First-principles data

Formula & Case & Method & Remark & Domain-wall propagation barrier in the absence of the defect, at equal wall area [eV] \\
\hline
Y in place of Hf paired with a vacancy of O at the 180° domain wall on (110) in polar orthorhombic (Pca21) Hf0.5Zr0.5O2 & with the tetragonal pattern reversed and the polar layers in register, cations ordered in planes that alternate along c, charge +1, defect at (0, 0, 0) and (0.25, -0.25, 0.25) of the non-polar parent's cell, 3-fold O site, one defect per 74 Å² of wall, wall moving with oxygen crossing the cation plane & LDA on r2SCAN+rVV10 geometries & not checked against measurements; depends on the cell's width & 0.257 \\
Zn_Ga at the 180° domain wall parallel to (21-30) in hexagonal wurtzite GaN & IDB* with kinks 2.5 u.c. apart, migration step = shift of the existing kinks, q = -1, A$_{wall}$ = 87 Å² per defect & r2SCAN on r2SCAN+rVV10 geometries & not checked against measurements & 1.135 \\
Fe in place of Ti paired with a vacancy of O at the 180° domain wall on (100) in tetragonal BaTiO3 & with a and b clamped to SrTiO3, charge +1, defect at (0.5, 0.5, 0.5) and (0.5, 0, 0.5) of the non-polar parent's cell, one defect per 65 Å² of wall, wall moving held flat & r2SCAN on r2SCAN+rVV10 geometries & not checked against measurements; sensitive to the k-mesh & 0.312 \\
Ce_Zn at the 180° domain wall parallel to (21-30) in hexagonal wurtzite ZnO & IDB* with kinks 2.5 u.c. apart, migration step = shift of the existing kinks, q = +2, A$_{wall}$ = 89 Å² per defect & r2SCAN+rVV10 & not checked against measurements & 0.491 \\